DFT results

Formula, Space group, Case, Method, Remark, Result
MgTa2O6, P42/mnm, "Ag substituting for Mg, 1 in 4", TASK, doubtful, total spin moment per cell 0.333 Bohr magnetons; maximum local spin moment 0.174 Bohr magnetons
MgCd4S3Se2, R3m, "(11-20) surface, 6.3 Å film", r2SCAN+D3(BJ), -, E_vac − E_VBM 6.01 eV
Mo5 Ti1 V6, -, "(010)-cut slab, parent-cubic {110} orientation, thickness of about 13 Å, with replacement of the outermost vanadium by manganese", r²SCAN, doubtful, electronic density of states near the Fermi level (within about 0.2 eV) 0.871 states/eV per atom; spin polarization P close to the Fermi level -6.77 %; maximum local spin moment 3.332 Bohr magnetons
Rb2ZrCl4Br2, C2/m, "(010) surface, 7.2 Å film", HSEsol, -, E_vac − E_VBM 7.84 eV